With r²SCAN+rVV10, we obtain for the etch step (*Ge)(*GeH)GeBr2 + Br(g) → (*Ge)GeBr3 + *GeH• (Br• breaking the Ge-Ge chain bond; once the site has reacted with 1 HBr) on Ge(110) terminated with one H per outermost Ge atom (A = 1.36 nm² per surface cell) (remark: not checked against measurements; other bonds change too; without the halogen atom's spin-orbit coupling) an E(product) − E(separated reactants) of -1.69 eV.